Simulation summary

crystal; method; remark; result
S in a void of the film (site 1, with 3 Ti and 6 Si as neighbours) at a contact of amorphous Ti0.50Si0.50 on Si, wide sample 1; r2SCAN (VASP, unrelaxed); -; "bulk-to-site segregation energy 2.17 eV; n-SBH change 0.00412 eV"
a-Ti₀.₅₀Si₀.₅₀/Si contact sample 12 with interstitial As in the film (site 1, neighbors: 4 Ti, 5 Si); PET-MAD (a learned potential, unrelaxed); -; bulk-to-site segregation energy 0.419 eV
Si/amorphous Ti₀.₅₀Si₀.₅₀ interface (sample 11) with In in place of Si at site 1 of layer 2 (neighboring atoms: 1 Ti and 4 Si); PET-MAD (a learned potential, unrelaxed); -; bulk-to-site segregation energy -0.666 eV
substitutional Sn on Si site 1 of plane 5, with 4 Si nearest neighbors, in sample 10 of an amorphous Ti₀.₅₀Si₀.₅₀ contact to Si; PET-MAD (a learned potential, unrelaxed); -; bulk-to-site segregation energy 0.02 eV
substitutional Sn atom on Ge site 4 of atomic plane 1, coordinated by 2 Ti and 2 Si, in wide sample 5 of an amorphous Ti₀.₅₀(Si,Ge)0.50 contact to Si₀.₅Ge₀.₅; r2SCAN (our DFT code, on VASP's structure); -; "bulk-to-site segregation energy -0.409 eV; n-SBH change -0.0148 eV"
As substituting for Ge in plane 3 at the interface of amorphous Ti₀.₃₃(Si,Ge)0.67 on Si₀.₅Ge₀.₅ (site 4, with 1 Ti, 1 Ge and 3 Si neighbors, sample 4); r2SCAN (VASP, relaxed); -; "bulk-to-site segregation energy -0.301 eV; n-SBH change -0.323 eV; V_doped − V_undoped 0.750 Å^3"
Si/amorphous Ti₀.₅₀Si₀.₅₀ interface (sample 14) with P in place of Si at site 2 of layer 2 (neighboring atoms: 2 Ti and 3 Si); PET-MAD (a learned potential, unrelaxed); -; bulk-to-site segregation energy -0.0829 eV
Ge-site Ga impurity in the amorphous overlayer of Ti₀.₃₃(Si,Ge)0.67/Si₀.₅Ge₀.₅ contact sample #3 (site #6, neighbors Ti ×3, Ge ×1, Si ×2); r2SCAN (VASP, unrelaxed); -; "bulk-to-site segregation energy -0.581 eV; n-SBH change 0.0606 eV"
a-Pt₀.₅₀Si₀.₅₀/Si contact sample 3 with interstitial P in the film (site 3, neighbors: 5 Pt, 3 Si); HSE06+SOC; the film changed; "bulk-to-site segregation energy -0.229 eV; n-SBH change -0.175 eV"
substitutional B on Si site 1 (2 Ge and 2 Si neighbors) in layer 4 of the a-Ti₀.₅₀(Si,Ge)0.50/Si₀.₅Ge₀.₅ interface (sample 14); r2SCAN (VASP, relaxed, k points: 6); -; "bulk-to-site segregation energy -0.301 eV; n-SBH change 0.644 eV; V_doped − V_undoped -11.2 Å^3"
B for Si in the film (site 5, with 5 Ti and 3 Si as neighbours) at a contact of amorphous Ti0.50Si0.50 on Si, sample 1; r2SCAN (VASP, relaxed); -; "bulk-to-site segregation energy -0.369 eV; n-SBH change -0.0181 eV; V_doped − V_undoped -6.78 Å^3"
substitutional Sb on Si site 2 (1 Ge and 3 Si neighbors) in layer 3 of the a-Ti₀.₃₃(Si,Ge)0.67/Si₀.₅Ge₀.₅ interface (sample 4); HSE06+SOC; -; "bulk-to-site segregation energy -0.54 eV; n-SBH change -0.459 eV"
Ga for Si in plane 2 (site 1, with 4 Si as neighbours) at a contact of amorphous Ti0.33Si0.67 on Si, sample 2; r2SCAN (VASP, relaxed); -; "bulk-to-site segregation energy -0.318 eV; n-SBH change 0.140 eV; V_doped − V_undoped 0.646 Å^3"
Ga for Si in plane 4 (site 1, with 4 Si as neighbours) at a contact of amorphous Zr0.50Si0.50 on Si, sample 1; r2SCAN (VASP, relaxed, k points: 6); -; "bulk-to-site segregation energy -0.14 eV; n-SBH change 0.557 eV; V_doped − V_undoped 0.218 Å^3"
Al-doped a-Ti₀.₆₂Si₀.₃₈/Si contact (sample 1, dopant on Si site 5 in the film, coordination 6 Ti + 2 Si); HSE06+SOC; -; "bulk-to-site segregation energy -1.04 eV; n-SBH change 0.0414 eV"
S-doped a-Ti₀.₅₀Ge₀.₅₀/Ge contact (sample 2, dopant on Ge site 6 in the film, coordination 4 Ti + 3 Ge); PET-MAD (a learned potential, unrelaxed); -; bulk-to-site segregation energy -2.22 eV
sample 2 of the Si₀.₅Ge₀.₅/amorphous Ti₀.₅₀(Si,Ge)0.50 junction with Si replaced by P at site 3 of plane 2 (neighbour shell of 1 Ti, 2 Ge and 2 Si); PET-MAD (a learned potential, unrelaxed); -; bulk-to-site segregation energy -0.237 eV
sample 22 of the junction between amorphous Ti₀.₅₀(Si,Ge)0.50 and the underlying Si₀.₅Ge₀.₅ with one S atom in an interstice of the film (site 1, coordination shell of 2 Ti, 5 Ge and 2 Si); PET-MAD (a learned potential, unrelaxed); -; bulk-to-site segregation energy 2.48 eV
In for Si in plane 3 (site 1, with 2 Ge and 2 Si as neighbours) at a contact of amorphous Ti0.62(Si,Ge)0.38 on Si0.5Ge0.5, sample 1; PET-MAD (a learned potential, unrelaxed); -; bulk-to-site segregation energy -0.00662 eV
a-Ti₀.₅₀Si₀.₅₀/Si contact sample 7 with interstitial C in the film (site 1, neighbors: 2 Ti, 2 Si); r2SCAN (VASP, relaxed); -; "bulk-to-site segregation energy -1.15 eV; n-SBH change -0.0844 eV; V_doped − V_undoped -4.26 Å^3"
selenium incorporated in the film on the Si site surrounded by 4 Ti and 2 Si atoms (site 6) in wide sample 5 of silicon contacted with amorphous Ti₀.₅₀Si₀.₅₀; PET-MAD (a learned potential, unrelaxed); -; bulk-to-site segregation energy -1.46 eV
substitutional B on Si site 1 of plane 4, with 4 Si nearest neighbors, in sample 3 of an amorphous Co₀.₅₀Si₀.₅₀ contact to Si; r2SCAN (VASP, relaxed, k points: 4); -; "bulk-to-site segregation energy -0.246 eV; n-SBH change 0.704 eV; V_doped − V_undoped -9.78 Å^3"
Sb for Si in the film (site 10, with 4 Ti and 3 Si as neighbours) at a contact of amorphous Ti0.50Si0.50 on Si, wide sample 10; PET-MAD (a learned potential, unrelaxed); -; bulk-to-site segregation energy -0.834 eV
Si/amorphous Y₀.₃₃Si₀.₆₇ interface (sample 2) with C in place of Si at site 3 of layer 1 (neighboring atoms: 2 Y and 3 Si); PET-MAD (a learned potential, unrelaxed); -; bulk-to-site segregation energy -0.147 eV
substitutional Se on Si site 1 of plane 1, with 4 Si nearest neighbors, in sample 3 of an amorphous Ni₀.₅₀Si₀.₅₀ contact to Si; HSE06 (our DFT code, unrelaxed); -; "bulk-to-site segregation energy -1.60 eV; n-SBH change -1.01 eV"
a-Ti₀.₅₀Ge₀.₅₀/Ge contact sample 2 with interstitial C in the film (site 1, neighbors: 3 Ti, 1 Ge); r2SCAN (VASP, relaxed); -; "bulk-to-site segregation energy -0.68 eV; n-SBH change 0.0318 eV; V_doped − V_undoped 1.12 Å^3"
Si/amorphous Co₀.₅₀Si₀.₅₀ interface (sample 2) with As in place of Si at site 1 of layer 1 (neighboring atoms: 1 Co and 3 Si); PET-MAD (a learned potential, unrelaxed); -; bulk-to-site segregation energy -0.252 eV
sample 10 of the Si₀.₅Ge₀.₅/amorphous Ti₀.₅₀(Si,Ge)0.50 junction with Si replaced by Se at site 3 of plane 1 (neighbour shell of 4 Ti, 1 Ge and 1 Si); PET-MAD (a learned potential, unrelaxed); -; bulk-to-site segregation energy -1.98 eV
Si/amorphous Pt₀.₅₀Si₀.₅₀ interface (sample 2) with Sb in place of Si at site 1 of layer 1 (neighboring atoms: 2 Pt and 2 Si); HSE06+SOC; -; "bulk-to-site segregation energy -1.01 eV; n-SBH change -0.158 eV"
In for Ge in the film (site 9, with 5 Ti and 2 Ge as neighbours) at a contact of amorphous Ti0.50Ge0.50 on Ge, sample 1; PET-MAD (a learned potential, unrelaxed); -; bulk-to-site segregation energy 0.226 eV
substitutional As on Si site 1 (2 Ge and 2 Si neighbors) in layer 3 of the a-Ni₀.₅₀(Si,Ge)0.50/Si₀.₅Ge₀.₅ interface (sample 1); r2SCAN (VASP, relaxed); -; "bulk-to-site segregation energy -0.581 eV; n-SBH change -0.529 eV; V_doped − V_undoped 3.90 Å^3"
a-Mo₀.₃₃Si₀.₆₇/Si contact sample 3 with interstitial Al in the film (site 2, neighbors: 1 Mo, 5 Si); r2SCAN (VASP, relaxed); -; "bulk-to-site segregation energy -0.993 eV; n-SBH change -0.063 eV; V_doped − V_undoped 0.646 Å^3"